Computed values

Task: estimate the r2SCAN result for Ge substituting for Ga in Ga2Al4AsSb5 [Pmm2] (1 in 8) (remark: doubtful).
Answer: total magnetic moment per cell 0.250 μ_B and maximum site-projected spin moment 0.032 μ_B

Task: estimate the r2SCAN+rVV10 result for a neutral vacant chlorine site (Va_Cl) in triclinic Ca2NiTe4O10Cl2 [P-1, No. 2] (calculated in a cell of 38 atoms).
Answer: total magnetic moment per cell 3 μ_B and maximum site-projected spin moment 1.646 μ_B

Q: What does HSE06 give for tellurium at the chlorine position (Te_Cl) (site 2 of 2) in tetragonal ordered AgCl0.75Br0.25 [I-42m, No. 121] (on 1 of 12 sublattice sites) (remark: doubtful)?
A: The total magnetic moment per cell is 1 μ_B.

Q: What does PBEsol give for a neutral vacant zinc site (Va_Zn) in orthorhombic Sr2ZnO3 [Immm, No. 71] (calculated in a cell of 30 atoms)?
A: The total magnetic moment per cell is 1.954 μ_B and the maximum site-projected spin moment is 0.167 μ_B.